DFT results

acidic Si–O hydrolysis (cluster: Si(OH)2F-OSiH3, model for: SiO2, etchant: aq. H3O⁺) (6 added explicit waters, c(etchant) = 1 mol/L, along the associative path) was studied in LC-ωPBE-D3(BJ)/SMD//B3LYP-D4 (remark: this method missed its lab check; the change with temperature is unreliable; probably too high, as the hydronium must stay beside the bond), where its log10 of the Eyring rate per bond in s⁻¹ (80 °C, 1 mol/L of etchant) equals 0.7 and its log10 of the Eyring rate per bond in s⁻¹ (160 °C, 1 mol/L of etchant) equals 0.9.
the reaction HCN* → CN* + H* on Ni/Si-terminated NiSi(010) (axes b < a < c) was studied in rev-vdW-DF2 (remark: this method missed its lab check; the surface itself rearranges), where its activation barrier from the adsorbed reactant equals 1.20 eV and its energy of the transition state relative to the gas-phase reactant equals -0.58 eV.
Within RPBE//rev-vdW-DF2, CH2N adsorbed on Ni(111) (remark: the same calculation in rev-vdW-DF2 missed its lab check) is found to have a formation energy (against CH4(g), NH3(g) and H2(g)) of 1.95 eV.
The band of the Ge-H stretch of GeH bonded to three Ge (2 modes per cell) at the reacting site after the step Ge-H* + MoO2Cl2 → Ge-MoO2Cl* + HCl on H-terminated Ge(100)-(2×1) (one H per dimer atom) (computational cell 1.3 nm² in area) was studied in r2SCAN+rVV10 (remark: the product may have lower forms), where its harmonic wavenumber (intensity-weighted mean) equals 2087 cm-1, its anharmonic wavenumber (Morse estimate) equals 2007 cm-1 and its harmonic wavenumber with D in place of H equals 1486 cm-1.
The etch step (*NH)2(*O)Si(OH) + HCl(g) → (*NH)2(*O)SiCl + H2O(g) (HCl replacing OH) on amorphous Si2N2O with 1.7 NH2, 3.4 OH and 3.4 NH per nm² (at the Si that starts bonded to O at 1.62, O at 1.66, N at 1.70 and N at 1.73 Å, whose 1.62 Å bond breaks, 1.18 nm² cell) was studied in r2SCAN+rVV10 (remark: its edge-sharing tetrahedra may be unusually reactive; one patch of a glass that a learned potential made; one site of one small amorphous model; the surface is metastable, as it has a lower form), where its theoretical gap of the thin slab with its surface states (after the step, with any gaseous product gone) equals 4.43 eV.
Within r2SCAN+rVV10, the reaction Mo(C6H6)2 → Mo(C6H6)* + C6H6 at a full inhibitor layer of acetic acid (bound by AcOH + OH* → C2H3O2* + H2O; 5.4 per nm²), less one molecule per cell, on amorphous Al2O3 with 7.2 OH per nm² (1.11 nm² cell) (remark: an unconfirmed saddle; one patch of a glass that a learned potential made; the reference layer relaxed to a lower form; the slab has a lower form) is found to have a reacting Mo-O distance at the transition state of 3.38 Å, a reacting Mo-C distance at the transition state (shortest of 6) of 2.22 Å and a reacting Mo-C distance at the transition state (longest of 6) of 3.45 Å.
The reaction SiMe3(OMe) → SiMe3* + OMe* (SiMe3(OMe) = methoxytrimethylsilane) on bare W(110) (1.13 nm² cell, gas at 10 Pa) was studied in transition-state theory on rev-vdW-DF2//r2SCAN+rVV10 (remark: this method missed its lab check on sticking probabilities; the product can fall back, so it assumes a further step that takes 1 s; with estimated vibrations), where its log10 of the net rate per site in s⁻¹, ignoring competing reactions (150 °C) equals 1.3, its log10 of the net rate per site in s⁻¹, ignoring competing reactions (250 °C) equals 0.5, its log10 of the net rate per site in s⁻¹, ignoring competing reactions (350 °C) equals -0.4 and its log10 of the net rate per site in s⁻¹, ignoring competing reactions (450 °C) equals -2.1.
Within harmonic transition-state theory on optB88-vdW//rev-vdW-DF2, Al(CH2CHCH2)(N(CH3)2)* → Al(CH2CHCH2)* + N(CH3)2* on Al/Co-terminated CoAl(110) (remark: the same calculation in rev-vdW-DF2 missed its lab check on barriers) is found to have a log10 of the forward rate constant in s⁻¹ (200 °C) of 4.1, a log10 of the forward rate constant in s⁻¹ (300 °C) of 5.7, a log10 of the forward rate constant in s⁻¹ (400 °C) of 6.9 and a log10 of the backward rate constant in s⁻¹ (300 °C, per site at unit coverages) of 8.8.
Within ωB97M-V//ωB97X-D3(BJ), the gas-phase dissociation MoCl(PMe3)⁻ → Mo(PMe3)⁻ + Cl (remark: not checked against measurements) is found to have a dissociation energy at 0 K of 5.34 eV.
A vacancy of Si in zinc-blende SiGe in F-43m (an ordered alloy, charge +1, spin 1/2, about C3v symmetry, nucleus: Ge with 3 Si at 2.41 Å, with the most spin) was studied in DD-PBE0 on HSE06 geometries (remark: sensitive to the k-mesh; rough, as it's sensitive to the k-mesh; the isotropic part lacks core polarization), where its isotropic ⁷³Ge hyperfine coupling a equals -161 MHz and its axial ⁷³Ge hyperfine coupling b (A∥ = a + 2b) equals -17.0 MHz.
Within r2SCAN+rVV10, tetragonal P42/nmc HfO2 with Er substituting 12.5% of the cation sites and charge-compensating vacancies on 3.12% of the O sites (fully relaxed, single Hf28Er4O62 SQS) (remark: this method missed its lab check; the tetragonal cell is distorted, and is tetragonal only on average) is found to have an energy relative to the polar Pca21 phase of -6.8 meV per formula unit.
Within ωB97M-V//ωB97X-D3(BJ), gaseous InCpCl2 (name: dichloro(cyclopentadienyl)indium) is found to have a In 5s share of the extra electron's orbital in the rearranged anion of 37 %, a In 5p share of the extra electron's orbital in the rearranged anion of 24 %, a Cl 3p share of the extra electron's orbital in the rearranged anion of 18 %, a C 2p share of the extra electron's orbital in the rearranged anion of 14 %, a share of the extra electron's orbital in the rearranged anion that lies outside the free atoms' occupied shells of 7 % and a root-mean-square radius of the extra electron's orbital in the rearranged anion of 2.2 Å.